Tl2MgZnH6 (space group Fm-3m) by DFT (PBE) => theoretical band gap 0.90 eV
RhCo (space group Cmmm, #65) by PW91 => theoretical band gap 0.00 eV
ordered In₀.₅AlGa₀.₅S₃ (space group Cm, #8) by HSE06@PBE => theoretical band gap 1.79 eV
CsAgF₂ (space group P4/mmm, #123) by r2SCAN+D3(BJ) => theoretical band gap 1.95 eV
SnSi3 (space group R3m), -1.5% uniaxial strain along [0001] by GW (G0W0@PBE) => theoretical band gap 0.61 eV
ZrWAg₂S₄ (space group P3m1, #156), at 0.5 gigapascals by PBE+D3(BJ) => theoretical band gap 0.00 eV
ordered W₀.₇₅Mo₀.₂₅O₃ (space group I4mm, #107), at 12 gigapascals by DFT (PBEsol) => theoretical band gap 0.37 eV
TiPtS₄ (space group P2/m, #10) by PBE+D3(BJ) => theoretical band gap 0.26 eV